DFT results

r2SCAN+rVV10 gives one H2O molecule on free-standing monolayer h-BN with a 13-atom hole (the three rings about one B) whose 9 rim atoms each carry one H (in its physisorption well) a longest O-H bond length in the molecule of 0.967 Å, a largest displacement of an atom of the sheet of 0.18 Å and a net spin moment of 0.00 μB.